DFT results

Crystal & Symmetry & System & Functional & Remark & Equilibrium activation energy for diffusion by the N vacancy mechanism, relative to its most stable site (Nb-rich limit) [eV] & Q (V_N mechanism, equilibrium, N-rich, from the most stable site) [eV] \\
\hline
niobium mononitride & P-6m2 & bismuth impurity atoms dissolved, rich limits from the elemental reference phases or the onset of spontaneous vacancy formation, neglecting secondary compound phases & PBEsol on r2SCAN geometries & the same calculation in r2SCAN missed its lab check; this route is in doubt & 8.52 & 16.51 \\